LAK on r2SCAN geometries predicts that rutile GeO2 (P42/mnm) with Mo on 6.25% of the Ge sites (2.2×10²¹ cm⁻³) (periodic array of neutral dopants, at the undoped r2SCAN lattice, no spin-orbit coupling) (remark: not checked against measurements) has a theoretical centroid of the third-lowest majority-spin gap impurity band relative to E$_{VBM}$ of 2.87 eV, a theoretical bottom of the third-lowest majority-spin impurity band in the gap (above the valence band edge) of 2.83 eV, a theoretical top of the third-lowest majority-spin impurity band in the gap (above the valence band edge) of 2.90 eV, a fractional occupation of the third-lowest majority-spin gap-state band of 0.0 %, a share on Mo of the third-lowest majority-spin impurity band in the gap of 77 % and a share on Mo's neighbors of the third-lowest majority-spin impurity band in the gap of 19 %.